Calculated properties

Task: estimate the HSE06 result for the (110) surface plane of Mn2FePdNi2 (P4mm) (5.8 Å thick).
Answer: calculated energy gap 0.00 eV

Task: estimate the BLYP result for the (110) surface plane of FeRhPd (P4/nmm) (3.8 Å thick).
Answer: WF 4.30 eV

Q: What does M05 give for a Ge-for-Al substitution in Al2Te5 (C2/m) (1 in every 10 substituted)?
A: The total magnetization of the cell is 1 Bohr magnetons and the largest local spin magnetic moment μ_spin is 0.212 Bohr magnetons.

Task: estimate the r2SCAN+D3(BJ) result for a Li-for-Pt substitution in 1T-PtS2 (1 in every 9 substituted).
Answer: a-axis length 3.570 Å, average distance from the impurity site to the 6 nearest atoms 2.474 Å and relative variation of the volume per atom -4.931 %

Q: What does PBEsol give for the (001) surface of CoNiSi2 (P21) (13.3 Å film)?
A: The surface formation energy is 1.53 J/m^2.

Q: What does HSE06 give for Ca2CdO3 (P-3m1)?
A: The calculated max. energy gap near EF is 3.860 eV and the calculated HOMO-LUMO gap is 3.860 eV.

Task: estimate the PBEsol result for Y6CoBiSb (P-6).
Answer: cell volume per atom 26.2 Å³ per atom

Task: estimate the PBEsol result for a Pb-for-Sn substitution (site 1 of 5) in Sn5Ge2Si5 (P1) (1 in every 10 substituted).
Answer: substitution energy 0.62 eV

Q: What does MACE-MPA-0 (machine-learned potential) give for a neutral Pd-on-vanadium antisite (next to 8 Pd and 4 V) in V3Pd5 (Cmmm) (vanadium-rich, 32 atoms/cell)?
A: The E_f is 0.09 eV.

Task: estimate the HISS result for a Pd-for-Si substitution in hafnon (HfSiO4) (1 in every 8 substituted).
Answer: calculated max. energy gap near EF 3.842 eV and calculated HOMO-LUMO gap 3.530 eV
Experiment gives undoped HfSiO4 (amorphous) a band gap of 6.0 eV.

Q: What does r2SCAN+rVV10 give for the (110) surface plane of Sc2NiGa (P4/mmm) (4.5 Å thick)?
A: The WF is 3.66 eV.

Task: estimate the PBEsol result for Fe13Co2Pt (P4/mmm).
Answer: average DOS within approximately ±0.4 eV of the Fermi level 0.787 states/eV per atom, DOS spin polarization near EF -0.44 %, shear modulus (VRH average) 94.95 GPa, polycrystalline Young's modulus (Hill) 246.5 GPa, elastic constant C11 280.4 GPa and elastic constant C12 164.1 GPa

Task: estimate the HSE06 result for the (100) surface of CuTa2O6 (Imm2) (8.5 Å film).
Answer: surface formation energy 0.98 J/m^2

Task: estimate the HSE06 result for BaSr2Zr2PbO9 (P3m1).
Answer: ρ 6.412 g/cm3, mean NN distance 2.235 Å, a-axis length 5.905 Å, c 7.257 Å, average distance between Ba and its 12 nearest neighbours 2.974 Å and average distance between Sr and its 12 nearest neighbours 2.948 Å

Q: What does HSE06 give for BaPdAg2 (R-3m)?
A: The average DOS within approximately ±0.2 eV of the Fermi level is 0.375 states/eV per atom and the average Fermi velocity is 7.138 10⁵ m/s.

Q: What does LDA give for the (110) surface plane of OsAl (Pm-3m) (8.5 Å thick)?
A: The WF is 5.14 eV.

Task: estimate the HSE06 result for CsUAgSe3 (Cmcm).
Answer: average DOS within approximately ±0.4 eV of the Fermi level 0.000 states/eV per atom and largest local spin magnetic moment μ_spin 1.952 Bohr magnetons

Task: estimate the r2SCAN result for V2MoCr (Fm-3m).
Answer: average DOS within approximately ±0.4 eV of the Fermi level 0.988 states/eV per atom

Q: What does HSE06 give for ScRh2Sn (P4/mmm)?
A: The elastic constant C33 is 223.0 GPa, the elastic constant C44 is 59.08 GPa, the Poisson's ratio (Voigt–Reuss–Hill average) is 0.341, the aggregate compressional wave velocity VP is 5.180 km s⁻¹, the shear sound speed (polycrystalline) is 2.543 km s⁻¹ and the Debye temperature derived from elastic moduli is 334.9 K.

Q: What does r2SCAN+SOC give for Nb substituting for Hf in Be2Hf (P6/mmm) (1 in 12) (remark: doubtful: it includes the strain energy of another functional's geometry)?
A: The substitution energy is -0.01 eV.

Q: What does r2SCAN give for a neutral Al vacancy (site 1 of 3) in InAl3N3P (Pm) (supercell size: 32 atoms)?
A: The total magnetization of the cell is 1 Bohr magnetons and the largest local spin magnetic moment μ_spin is 0.598 Bohr magnetons.

Q: What does PBEsol give for an In-for-Ge substitution (site 5 of 8) in Sn3Ge8Si3 (Cm) (1 in every 16 substituted) (remark: doubtful: it relaxed to a cell whose proportions differ from the given one's by over 8%)?
A: The average DOS within approximately ±0.4 eV of the Fermi level is 0.145 states/eV per atom.

Q: What does PBEsol give for a neutral Si vacancy in HfSn2SiO8 (I-4m2) (48-atom cell, μi = μi(pure element))?
A: The E_f is 13.64 eV.

Task: estimate the r2SCAN result for a neutral Nb-on-Ti antisite (site 3 of 3) in NbTi3O8 (Pmm2) (supercell size: 24 atoms).
Answer: average outward displacement of the defect's nearest neighbors 0.027 Å and maximum change in position of a host atom 0.078 Å